DFT results

| crystal | space group | system | functional | remark | result |
|---|---|---|---|---|---|
| clean silicon (001) 2×1 surface under an equibiaxial in-plane strain of +3.0% | - | reaction Te (adatom) + Si (top layer) → Te (top layer) + Si (adatom) (an adatom's exchange into the top layer), 2.51 nm² cell | transition-state theory on r2SCAN+rVV10 | not checked against measurements; a bare dimer is flat rather than buckled in some state; its electronic state is in doubt; on this stretched face a flat dimer may be lower | decadic logarithm of the kinetic constant in 1/s from the starting configuration of the reaction path at 400 °C -1.2; decadic logarithm of the kinetic constant in 1/s from the starting configuration of the reaction path at 600 °C 2.1; decadic logarithm of the kinetic constant in 1/s from the starting configuration of the reaction path at 800 °C 4.1; decadic logarithm of the kinetic constant in 1/s from the starting configuration of the reaction path at 1000 °C 5.5 |
| Ru | P63/mmc | cleavage through a sheet of Mg on Ru sites in the (0001) plane, 3.95 Mg per nm² or 1 per 4 primitive cells of the plane, neutral cell, cut between atomic planes 2.13 Å apart | RPBE on rescaled r2SCAN geometries | not checked against measurements | change in rigid work of separation per Mg atom relative to the pure crystal -1.08 eV; ideal cleavage strength (rigid separation, estimated at the opening where the r2SCAN stress peaks) 30.0 GPa; estimated change in peak cohesive stress (σ_max − σ_max,pure)/σ_max,pure at the r2SCAN peak-traction opening -14.0 % |